First-principles data

DFT-PBEsol gives ordered Sn0.125Ge0.125Si0.75 (Pm, No. 6) a V/N of 22 A^3/atom.
DFT (r2SCAN) gives Al2NiSrZn (I4mm, No. 107) a V/N of 19 A^3/atom.
hybrid DFT (HSE06) gives MgPd2SrZn2 (P-3m1, No. 164) an enthalpy of formation of -0.6 eV/atom.
PET-MAD-S 1.6 (machine-learned potential) predicts that CGe3Si3Sn (Pmm2, No. 25) has a V/N of 20 A^3/atom.
DFT-PBEsol predicts that Si2Ta3Ti (Fmm2, No. 42) (+1% biaxial strain in the (001) plane) (remark: without LO-TO splitting) has an ω_max(Γ) of 427 cm-1.
r2SCAN+D3(BJ) predicts that Zr2SnS5Se (P3m1) (remark: without LO-TO splitting) has an ω_max(Γ) of 355 cm-1.
DFT-PBEsol gives SiGe3 (R3m) (+3% biaxial strain in the (0001) plane, other dimensions held) a theoretical band gap of 0.0 eV.
WC predicts that CdGa3Mg2Sc6 (Cmmm, No. 65) has a density of electronic states g(E) within roughly 0.4 eV on either side of the Fermi level of 0.757 states/eV per atom.
DFT-PBEsol gives PdTa (P4/nmm, No. 129) (+3% biaxial strain in the (001) plane) (remark: without LO-TO splitting) an ω_max(Γ) of 182 cm-1.
PBEsol+DMFT predicts that Co2NbZn (Fm-3m, No. 225) has a largest long-lived d-shell local moment in the paramagnetic state of 0.379 μB, a largest instantaneous d-shell magnetic moment of 1.733 μB and a mass enhancement m*/m of 1.662.
DFT-PBEsol gives Cr2FeAl (Pmmm) (+1.2% biaxial strain in the (001) plane) (remark: doubtful) a theoretical band gap of 0.0 eV.
DFT (r2SCAN) predicts that scheelite-type O4SiZr (at 15 GPa) has an εs of 14. In experiments on O4SiZr (zircon, I41/amd) at ambient pressure, the static permittivity is 12 (ceramic, approximate value).
HISS predicts that InPtAl5 (P4/mmm) (remark: doubtful: the k-mesh, or the interpolation on it, may be too coarse) has a density of electronic states g(E) within roughly 0.2 eV on either side of the Fermi level of 0.320 states/eV per atom.
DFT (LDA) predicts that NbPd8V (Cmmm, No. 65) (remark: doubtful: it includes the strain energy of another functional's geometry) has an enthalpy of formation of -0.2 eV/atom.
DFT-PBEsol gives Al5P2As3 (I-4m2) (on the lattice of Ga5P2As3) a theoretical band gap of 1.3 eV.
HISS gives Ga3Al2N4P (Cm) (-2% biaxial strain in the (010) plane) a V/N of 12 A^3/atom.
hybrid DFT (HSE06) gives phi-AgIn2 (I4/mcm, No. 140) (-1.5% biaxial strain in the (110) plane) a density of electronic states g(E) within roughly 0.2 eV on either side of the Fermi level of 0.310 states/eV per atom, a strain energy per atom of 0.573 meV/atom and a mean in-plane stress (negative in compression) of -0.633 GPa.
DFT (r2SCAN) predicts that AlBiO3 (P4mm, No. 99) has a V/N of 12 A^3/atom.
DFT (r2SCAN) gives NaO8W2Y (I-4, No. 82) a theoretical band gap of 4.3 eV.
EAM (force field) predicts that CuPd3W2 (Pmm2, No. 25) (remark: without LO-TO splitting) has an ω_max(Γ) of 193 cm-1.
DFT-PBEsol gives Al3Ba2Sn (Pmm2, No. 25) a bulk modulus K of 41 GPa.
r2SCAN-L gives NiPtSb2 (P-3m1, No. 164) a V/N of 19 A^3/atom.
optB88-vdW predicts that CsBi2F7 (Cmmm) (+1.5% uniaxial strain along [001]) has a strain energy per atom of 1.760 meV/atom and a stress along the uniaxial loading direction (positive for tension) of 1.837 GPa.
hybrid DFT (HSE06) gives HfAgZn2 (Fm-3m) a lowest zone-centre optic mode frequency (negative when imaginary) of 109.9 cm-1.